Computed values

Ba3CaGe2O8 (P-3m1, no. 164)
functional: r2SCAN meta-GGA
second-order elastic constant C11: 142 GPa
second-order elastic constant C12: 49.1 GPa
second-order elastic constant C13: 44.6 GPa
second-order elastic constant C33: 199 GPa
second-order elastic constant C44: 41.4 GPa
second-order elastic constant C14: -9.7 GPa

CaMg2Pt (Pnma, no. 62)
functional: r2SCAN meta-GGA
second-order elastic constant C11: 97.5 GPa
second-order elastic constant C12: 51.6 GPa
second-order elastic constant C13: 40.3 GPa
second-order elastic constant C22: 88.4 GPa
second-order elastic constant C23: 45.3 GPa
second-order elastic constant C33: 86.2 GPa

LaP3O9·3H2O (P-6, no. 174)
functional: r2SCAN meta-GGA
second-order elastic constant C11: 63.6 GPa
second-order elastic constant C12: 8.8 GPa
second-order elastic constant C13: 40.7 GPa
second-order elastic constant C33: 145 GPa
second-order elastic constant C44: 15.6 GPa

Ca2YZn (P4mm)
functional: r2SCAN meta-GGA
second-order elastic constant C11: 62.9 GPa
second-order elastic constant C12: 11.7 GPa
second-order elastic constant C13: 17.8 GPa
second-order elastic constant C33: 46.7 GPa
second-order elastic constant C44: 20.4 GPa
second-order elastic constant C66: 21.8 GPa

PtTe2F (C2/m, no. 12)
functional: r²SCAN+rVV10
second-order elastic constant C46: -7.1 GPa

Hf2Zn (I4/mmm)
functional: r2SCAN meta-GGA
second-order elastic constant C11: 196 GPa
second-order elastic constant C12: 59.0 GPa
second-order elastic constant C13: 97.9 GPa
second-order elastic constant C33: 159 GPa
second-order elastic constant C44: 111 GPa
second-order elastic constant C66: 45.8 GPa

YbPtSn (P-62m, no. 189)
functional: r2SCAN meta-GGA
second-order elastic constant C11: 155 GPa
second-order elastic constant C12: 70.3 GPa
second-order elastic constant C13: 93.0 GPa
second-order elastic constant C33: 103 GPa
second-order elastic constant C44: 49.6 GPa

Fe2Ni2Pd3 (C2/m)
functional: r2SCAN meta-GGA
second-order elastic constant C11: 254 GPa
second-order elastic constant C12: 166 GPa
second-order elastic constant C13: 121 GPa
second-order elastic constant C22: 236 GPa
second-order elastic constant C23: 152 GPa
second-order elastic constant C33: 289 GPa

Y3In3HfTe8 (R-3m, no. 166)
functional: r²SCAN+rVV10
second-order elastic constant C11: 60.4 GPa
second-order elastic constant C12: 12.8 GPa
second-order elastic constant C13: 14.9 GPa
second-order elastic constant C33: 45.4 GPa
second-order elastic constant C44: 26.4 GPa
second-order elastic constant C14: -10.2 GPa

Fe7(HPO4)4(PO4)2 (P-1, no. 2)
functional: r²SCAN+U
second-order elastic constant C24: -9.8 GPa
second-order elastic constant C25: 1.2 GPa
second-order elastic constant C26: 4.8 GPa
second-order elastic constant C34: -7.2 GPa
second-order elastic constant C35: -16.9 GPa
second-order elastic constant C36: -3.2 GPa

SrZnO2 (Pna21)
functional: r2SCAN meta-GGA
second-order elastic constant C44: 31.5 GPa
second-order elastic constant C55: 20.7 GPa
second-order elastic constant C66: 16.7 GPa

CaAgPdF6 (C2/c)
functional: r2SCAN meta-GGA
second-order elastic constant C46: -1.6 GPa

TiMnIrGe (F-43m)
functional: r2SCAN meta-GGA
second-order elastic constant C11: 396 GPa
second-order elastic constant C12: 162 GPa
second-order elastic constant C44: 119 GPa

La3MgAlSe7 (P63)
functional: r²SCAN+rVV10
second-order elastic constant C11: 93.9 GPa
second-order elastic constant C12: 28.6 GPa
second-order elastic constant C13: 43.6 GPa
second-order elastic constant C33: 60.5 GPa
second-order elastic constant C44: 33.1 GPa

Ru4Al13 (C2/m, no. 12)
functional: r2SCAN meta-GGA
second-order elastic constant C44: 86.9 GPa
second-order elastic constant C55: 73.8 GPa
second-order elastic constant C66: 79.1 GPa
second-order elastic constant C15: -10.9 GPa
second-order elastic constant C25: -24.5 GPa
second-order elastic constant C35: 28.3 GPa

Y2Ir2Al (C2/c, no. 15)
functional: r2SCAN meta-GGA
second-order elastic constant C44: 32.7 GPa
second-order elastic constant C55: 40.8 GPa
second-order elastic constant C66: 38.6 GPa
second-order elastic constant C15: -20.1 GPa
second-order elastic constant C25: 11.3 GPa
second-order elastic constant C35: 0.6 GPa

RuAuZn (P4/nmm)
functional: r2SCAN meta-GGA
second-order elastic constant C11: 321 GPa
second-order elastic constant C12: 93.4 GPa
second-order elastic constant C13: 140 GPa
second-order elastic constant C33: 185 GPa
second-order elastic constant C44: 36.0 GPa
second-order elastic constant C66: 62.2 GPa

Cu4Zn5Ga (C2/m, no. 12)
functional: r2SCAN meta-GGA
second-order elastic constant C11: 173 GPa
second-order elastic constant C12: 82.1 GPa
second-order elastic constant C13: 86.6 GPa
second-order elastic constant C22: 162 GPa
second-order elastic constant C23: 80.9 GPa
second-order elastic constant C33: 172 GPa

Ag2MnTeO6 (R3, no. 146)
functional: r²SCAN+U
second-order elastic constant C11: 211 GPa
second-order elastic constant C12: 102 GPa
second-order elastic constant C13: 73.8 GPa
second-order elastic constant C33: 144 GPa
second-order elastic constant C44: 1.1 GPa
second-order elastic constant C14: 6.0 GPa

LaMn2Al10 (Cmcm, no. 63)
functional: r2SCAN meta-GGA
second-order elastic constant C44: 58.3 GPa
second-order elastic constant C55: 55.2 GPa
second-order elastic constant C66: 50.7 GPa

LaRhP (P213)
functional: r2SCAN meta-GGA
second-order elastic constant C11: 135 GPa
second-order elastic constant C12: 108 GPa
second-order elastic constant C44: 40.8 GPa

Ti8Rh7Al15 (Imm2, no. 44)
functional: r2SCAN meta-GGA
second-order elastic constant C11: 288 GPa
second-order elastic constant C12: 85.2 GPa
second-order elastic constant C13: 106 GPa
second-order elastic constant C22: 291 GPa
second-order elastic constant C23: 97.9 GPa
second-order elastic constant C33: 272 GPa

Fe2NiPd (P4/mmm, no. 123)
functional: r2SCAN meta-GGA
second-order elastic constant C11: 227 GPa
second-order elastic constant C12: 169 GPa
second-order elastic constant C13: 144 GPa
second-order elastic constant C33: 288 GPa
second-order elastic constant C44: 103 GPa
second-order elastic constant C66: 128 GPa

Mn3O5F (C2/m, no. 12)
functional: r²SCAN+U
second-order elastic constant C46: 37.9 GPa

Rh5Ga3 (Cmmm, no. 65)
functional: r2SCAN meta-GGA
second-order elastic constant C11: 248 GPa
second-order elastic constant C12: 193 GPa
second-order elastic constant C13: 212 GPa
second-order elastic constant C22: 311 GPa
second-order elastic constant C23: 135 GPa
second-order elastic constant C33: 334 GPa

CsSbCl6 (C2/c)
functional: r²SCAN+rVV10
second-order elastic constant C46: 0.6 GPa

NiRh4Si2 (R-3m)
functional: r2SCAN meta-GGA
second-order elastic constant C11: 356 GPa
second-order elastic constant C12: 178 GPa
second-order elastic constant C13: 159 GPa
second-order elastic constant C33: 363 GPa
second-order elastic constant C44: 102 GPa
second-order elastic constant C14: 9.6 GPa

SrCaPd (P2_1/c, no. 14)
functional: r2SCAN meta-GGA
second-order elastic constant C46: -0.6 GPa

Na6(PO4)2·H2O (C2/c, no. 15)
functional: r2SCAN meta-GGA
second-order elastic constant C11: 69.2 GPa
second-order elastic constant C12: 36.1 GPa
second-order elastic constant C13: 37.4 GPa
second-order elastic constant C22: 114 GPa
second-order elastic constant C23: 26.0 GPa
second-order elastic constant C33: 101 GPa

Ag3PdF7 (Cm, no. 8)
functional: r2SCAN meta-GGA
second-order elastic constant C11: 71.4 GPa
second-order elastic constant C12: 43.0 GPa
second-order elastic constant C13: 45.3 GPa
second-order elastic constant C22: 65.5 GPa
second-order elastic constant C23: 44.6 GPa
second-order elastic constant C33: 66.6 GPa

Co2GeO3 (P-1)
functional: r²SCAN+U
second-order elastic constant C45: 6.2 GPa
second-order elastic constant C46: 2.5 GPa
second-order elastic constant C56: 6.6 GPa

Cs2MnP2Se6 (P2_1/c, no. 14)
functional: r²SCAN+rVV10
second-order elastic constant C44: 10.3 GPa
second-order elastic constant C55: 3.2 GPa
second-order elastic constant C66: 8.2 GPa
second-order elastic constant C15: -3.9 GPa
second-order elastic constant C25: 0.3 GPa
second-order elastic constant C35: 1.1 GPa